Task: estimate the r2SCAN result for As2SZr6 (C2/m).
Answer: formation energy -1.09 eV per atom

Task: estimate the r2SCAN result for Al12IrSc4 (Im-3m).
Answer: formation energy -0.55 eV per atom

Task: estimate the r²SCAN+rVV10 result for C12H6O2S2 (P21/c).
Answer: formation energy 0.01 eV per atom

Task: estimate the r2SCAN result for CuGa4MnSc2 (Amm2).
Answer: formation energy -0.48 eV per atom

Q: What does r2SCAN give for ScZr14Nb (Amm2)?
A: The formation energy is 0.07 eV per atom.

Task: estimate the r2SCAN result for AlNb2Ti (P4/mmm).
Answer: formation energy -0.24 eV per atom

Task: estimate the r²SCAN+rVV10 result for AgCl6OsRb (P1).
Answer: formation energy -1.04 eV per atom

Q: What does r²SCAN+U give for Sr4Y2Fe6O15 (Fmm2)?
A: The formation energy is -2.50 eV per atom.

Q: What does r2SCAN give for Fr2NpO4 (I4/mmm)?
A: The formation energy is -2.64 eV per atom.

Task: estimate the r2SCAN result for VFe2Ni (P4/mmm).
Answer: formation energy -0.10 eV per atom

Q: What does r²SCAN+rVV10 give for BrCl8Pa2 (C2/m)?
A: The formation energy is -2.06 eV per atom.

Task: estimate the r2SCAN result for Co2LaY (Pmc21).
Answer: formation energy -0.01 eV per atom

Q: What does r2SCAN give for GeIrZn (P4/nmm)?
A: The formation energy is -0.25 eV per atom.

Q: What does r²SCAN+U give for CuO7Rb4Si2 (P-1)?
A: The formation energy is -2.32 eV per atom.

Task: estimate the r2SCAN result for As4Ca2IrNi3 (P-4m2).
Answer: formation energy -0.70 eV per atom

Q: What does r²SCAN+rVV10 give for Na2RbS4Sb (I-42m)?
A: The formation energy is -1.00 eV per atom.

Task: estimate the r2SCAN result for Ru5Si4Zn (P4/mmm).
Answer: formation energy -0.57 eV per atom

Task: estimate the r2SCAN result for Au2CeEu (P21/m).
Answer: formation energy -0.83 eV per atom

Task: estimate the r2SCAN result for Al3FeNi6 (P21/m).
Answer: formation energy -0.40 eV per atom

Q: What does r2SCAN give for Mn2Rh9Zn (P4/mmm)?
A: The formation energy is -0.19 eV per atom.

Q: What does r2SCAN give for Am3O16SrV4 (P-4m2)?
A: The formation energy is -2.96 eV per atom.

Task: estimate the r2SCAN result for KLiS3Zr (P21/m).
Answer: formation energy -1.73 eV per atom

Task: estimate the r²SCAN+rVV10 result for ClLaS (P21/c).
Answer: formation energy -2.68 eV per atom

Q: What does r²SCAN+rVV10 give for GdMgRbSe3 (Cmcm)?
A: The formation energy is -1.79 eV per atom.